Calculated properties

Calculations on Fe3CoPd2Ni6 (space group P4mm) (+1% equibiaxial strain in (110)) with r²SCAN yield a lattice strain Δd/d0 of the (110) planes of -0.639 %.
Calculations on KUCuTe3 (space group Cmcm) with HSE06 (remark: doubtful) yield a theoretical E_gap of 1.48 eV.
Calculations on RuCoAg2Al6 (space group P3m1) (on the lattice of RuCoCu2Al6) with SevenNet-0 (machine-learned potential) yield an elastic tensor component C44 of 36.08 GPa, a Poisson's ratio (Hill) of 0.402, a longitudinal wave speed cL in a polycrystal of 6.646 km s⁻¹, a polycrystalline shear wave velocity of 2.692 km s⁻¹ and a Debye temperature ΘD from the average sound velocity of 370.3 K.
With PBEsol, we obtain for Ta3Au (space group Cmmm) (at 8 GPa) a polycrystalline shear wave velocity of 1.973 km s⁻¹ and a Debye temperature ΘD from the average sound velocity of 258.7 K.